First-principles data

Mg2S4Sn in P4_122, no. 91; HSE06; theoretical least direct gap 2.56 eV; vs expt.: Mg2S4Sn (orthorhombic, Pnma): band gap 2.05 eV (approximate)
Cs2MgAgAs in Cmcm; r2SCAN; net moment 0.00 μB/atom
AlP in Pbca, no. 61, (100) facet, against: water; band alignment (HSE06, as a correction to r2SCAN+rVV10); margin for making hydrogen at pH 7 by HSE06 0.67 eV; margin for making oxygen at pH 7 by HSE06 0.83 eV; limiting margin for splitting neutral water by HSE06 at the most stable face 0.67 eV
AgSbSe2 in Pnma, no. 62; r2SCAN+D4; bulk modulus 34 GPa
CoGe2O6 in P4_2/mnm, no. 136; r2SCAN; density 6.09 g/cm³; energy above competing phases 36 meV/atom; cohesive energy 4.83 eV/atom
C4IrLa3 in C2/m, no. 12, (001) facet; r2SCAN+rVV10; surface energy 1.21 J/m2
AgCdInSe3 in Cm; HSE06; theoretical band gap 0.74 eV
ScZr5ZnSb in C2; r2SCAN+rVV10; bulk modulus 94 GPa
MgSc2Se4 in Cmcm, no. 63; r2SCAN; shear modulus 19 GPa; Young's modulus 52 GPa
Hf2RbScTe6 in P-31m, no. 162; r2SCAN+rVV10; shear modulus 12 GPa; Young's modulus 30 GPa
AcLa7N14Zr6 in R-3, no. 148; r2SCAN; net moment 0.00 μB/atom
Mg2Ti3Pd17Au6 in P-1, (001) surface, slab: large; RPBE; adsorption energy of H by RPBE -0.08 eV; adsorption energy of OH by RPBE 1.21 eV; adsorption energy of H less that of OH by RPBE -1.29 eV
B5CMn6 in Amm2, no. 38; r2SCAN; density 6.57 g/cm³; energy above competing phases 74 meV/atom; cohesive energy 5.15 eV/atom; states at Fermi level 0.30 per eV per atom
AcSi2 in P6/mmm; r2SCAN+rVV10; energy of formation -0.60 eV/atom
Li2BaSiS4 in I-42m; r2SCAN+U, at the ground state's structure; estimated depth of Ce³⁺'s 5d level below the conduction band 0.74 eV
CuO2Pd in Pmmm, no. 47; r2SCAN; net moment 0.00 μB/atom
BeCd11MgO24Zn11 in P1, no. 1; B3LYP; net moment 0.00 μB/atom
K3O4Pt in P4/mmm, no. 123; r2SCAN; bulk modulus 42 GPa
LaCuOSe in P4/nmm; an optimally tuned hybrid (PBE-based, with a spin-orbit correction); theoretical excess of the least direct gap over the band gap, by the optimally tuned hybrid 0.00 eV
N3NaSi2 in Cmc2_1, no. 36; a fit to the RPA's screening (on r2SCAN's bands); inverse range of the screening 1.41 Å⁻¹
ordered CdSe0.75S0.25 in Pmn2_1, no. 31; r2SCAN+rVV10; bulk modulus 56 GPa
LiMnIrSb in F-43m; r2SCAN; largest atomic moment 3.93 μB; magnetisation 0.76 T; size of the spin polarisation at Fermi level 95 %; lead of parallel spins over the best other order 32 meV per magnetic atom
TiW2MnFe5Al3 in I-4m2, (100) surface, no spin; r2SCAN; surface energy 3.24 J/m2
Cu2ScSe2Te2Y in R3m, no. 160; HSE06; theoretical band gap 1.38 eV
Na2Sr2HgPo2Te in R-3m; r2SCAN+rVV10; shear modulus 17 GPa; Young's modulus 43 GPa
Cd2Fe3O8Rh in R-3m, no. 166; r2SCAN+U; energy of formation -1.47 eV/atom
GaO6Sc3 in Ia-3, no. 206; r2SCAN; energy of formation -3.38 eV/atom
AcNbO4 in I-4; r2SCAN+rVV10; density 6.99 g/cm³; energy above competing phases 13 meV/atom; cohesive energy 7.12 eV/atom
AlCa3P3 in P6_3/m, no. 176, vanadium-for-aluminum substitution; r2SCAN, against HSE06's band edges; defect's donor level, below the conduction-band bottom 0.92 eV; defect's acceptor level, above the valence-band top 1.63 eV; defect's deepest level, from the nearer band edge 0.92 eV
Ca15PoS14 in Immm, neutral S vacancy, S-rich; r2SCANh; defect formation energy 5.41 eV
CuInS3Ti in Cmcm, no. 63; r2SCAN+rVV10; density 4.78 g/cm³; energy above competing phases 90 meV/atom; cohesive energy 4.43 eV/atom
ReSSe in F-43m, no. 216; r2SCAN+rVV10; density 8.80 g/cm³; energy above competing phases -6 meV/atom; cohesive energy 5.17 eV/atom